With PBE, we obtain for In6AlGaAs4Sb4 (Pm) an average distance d_avg from Ga to the 4 nearest atoms of 2.659 Å and an average distance d_avg from Al to the 4 nearest atoms of 2.655 Å.